Crystal  Space group  Method  G_VRH [GPa]  E_VRH [GPa]  Elastic tensor component C11 [GPa]  Elastic tensor component C12 [GPa]  Elastic tensor component C44 [GPa]  Largest normal-mode wavenumber at the simulation cell's Brillouin-zone center [1/cm]
ZnIn₃Se₃S  Pm3̄m  PET-OMat-S (machine-learned potential)  21.70  56.86  78.93  35.48  21.68  158.6